Simulation summary

At the the free ion's multiplets level, PrSbTe (P4/nmm) shows an effective magnetic moment of the free f ion at 300 K of 3.6 μ_B.